First-principles data

r2SCAN+D3(BJ)-ATM run on Zr2TiVN4 in R3m finished: ΔE_f = -1.73 eV/atom
r2SCAN run on Au3Cu in P6_3/mmc finished: ΔE_f = -0.02 eV/atom [measured: Au3Cu (phase not stated): formation enthalpy -16.1 kJ/mol, or -0.0417 eV/atom (298 K)]
optB86b-vdW run on sillimanite (Al2SiO5) in Pnma (remark: doubtful: it includes the strain energy of another functional's geometry) finished: ΔE_f = -3.15 eV/atom [measured: formation enthalpy -2587.8 kJ/mol, or -3.3526 eV/atom (sillimanite, 298 K)]
SevenNet-l3i5 (machine-learned potential) run on Ca3Cu2Ga9 in Immm finished: ΔE_f = -0.39 eV/atom
PET-OMat-S (machine-learned potential) run on ordered Sc0.25In0.25Al0.5N in C2/m finished: ΔE_f = -0.95 eV/atom
SevenNet-0 (machine-learned potential) run on MgTlO6I in P312 finished: ΔE_f = -1.00 eV/atom
PBEsol run on Ca2AlGeP in P2_1/m finished: ΔE_f = -0.78 eV/atom
WC run on Cu4Zn2SnGeSe8 in Amm2 (remark: doubtful: it includes the strain energy of another functional's geometry) finished: ΔE_f = -0.35 eV/atom
r2SCAN run on TaGeTe4 in Cmc2_1 (remark: doubtful: it includes the strain energy of another functional's geometry) finished: ΔE_f = -0.20 eV/atom
HSE06 run on Sr2RuCuZn6 in C2/m (remark: doubtful: it includes the strain energy of another functional's geometry) finished: ΔE_f = -0.15 eV/atom
PET-OMat-S (machine-learned potential) run on WNi8 in I4/mmm finished: ΔE_f = -0.07 eV/atom
SevenNet-l3i5 (machine-learned potential) run on PtPdSe3S in Cm (remark: doubtful: it includes the strain energy of another functional's geometry) finished: ΔE_f = -0.31 eV/atom
rev-vdW-DF2 run on HfTaS2Te2 in P3m1 finished: ΔE_f = -0.96 eV/atom
r2SCAN run on Ta8Sn in I4/mmm finished: ΔE_f = -0.01 eV/atom
PET-OMat-S (machine-learned potential) run on CaAg2SnGe in Cmcm finished: ΔE_f = -0.29 eV/atom
r2SCAN+SOC run on YPt2Si in Pnma finished: ΔE_f = -1.23 eV/atom
PBEsol run on Sr4ZnIn3 in P4/mmm finished: ΔE_f = -0.37 eV/atom
r2SCAN+D3(BJ) run on ordered In0.5Ga0.5Se in Pmma finished: ΔE_f = -0.65 eV/atom
r2SCAN+rVV10+SOC run on Ca2Pd3 in P4/mbm (remark: doubtful: it includes the strain energy of another functional's geometry) finished: ΔE_f = -0.59 eV/atom
HSE06 run on V4ZnGeC2 in P-6m2 (remark: doubtful: it includes the strain energy of another functional's geometry) finished: ΔE_f = -0.52 eV/atom
PBEsol run on PtNi2PdGe2Si2 in I4mm finished: ΔE_f = -0.44 eV/atom
PBEsol run on Ba2Bi2O5 in Pnma finished: ΔE_f = -2.01 eV/atom
HSE06 run on Nb6CuAsP in P-6 finished: ΔE_f = -0.46 eV/atom
MACE-MPA-0 (machine-learned potential) run on Mn3Ir3Co3Pb2Si in Imm2 (remark: doubtful: it relaxed to a cell whose proportions differ from the given one's by over 8%) finished: ΔE_f = 0.00 eV/atom